Formula  Symmetry  Case  Method  Remark  Result
CoRu4Mo  R3  +1.6% biaxial strain in the (0001) plane  PET-OMat-S (machine-learned potential)  -  strain energy 10.45 meV/atom; average in-plane stress (σxx + σyy)/2 (tensile > 0) 7.259 GPa
Si3C  P-3m1  +3% uniaxial strain along [11-20], other dimensions held  MEAM (force field)  -  lowest q = 0 optical phonon frequency ν_opt (minus sign if imaginary) -40.31 cm-1
Zn2Mg2BeTe5  R3m  -  PET-OMAD-S+D3(BJ) (machine-learned potential)  -  volume per atom 28 Å3/atom
RuMoBaAs2  I-4m2  -  DFT (PBEsol)  -  volume per atom 21 Å3/atom
AgPd2Ca2  Immm  -  DFT (PBEsol)  -  EPC constant λ 0.141; electron MFP at 300 K 24.31 nm
BaSe3  Aea2  -  r2SCAN+D3(BJ)  doubtful  average ε∞ 5.785; directionally averaged long-wavelength refractive index 2.405
BiLi2CsBr6  R-3  -  r2SCAN+D4  -  lowest q = 0 optical phonon frequency ν_opt (minus sign if imaginary) 31.18 cm-1; average ε∞ 3.069; directionally averaged long-wavelength refractive index 1.752; extraordinary minus ordinary refractive index -0.189
VTlCs2Se4  I-42m  at 2 GPa  DFT (PBEsol)  -  static εr 12
InZn3AgS5  P1  -  r2SCAN meta-GGA  -  a 6.433 Å; unit-cell edge length b 6.788 Å; c-axis lattice parameter 10.38 Å; D_calc 4.485 g/cm^3; average nearest-neighbour interatomic distance 2.359 Å; distance from indium to the closest atom in its first coordination shell 2.455 Å
MoCrV3  Cmcm  -  r2SCAN-L  -  computed band gap 0.0 eV
InKH2  Cmcm  -  r2SCAN meta-GGA  -  CBM effective mass 0.13 m₀
RbHgGaF6  P312  -  HSE06+BSE  -  binding energy of the first direct exciton 2.113 eV; E_opt (first bright exciton) 3.063 eV; n at 589 nm including e–h interaction 1.561